Calculated properties

Formula	Symmetry	Functional	Remark	Mixing enthalpy with respect to P63mc MgSe and P63mc CaSe [meV/atom]
trigonal Mg₅CaSe₆	No. 157	HSE	doubtful: the cell and its end members may not have kept one structure	29.96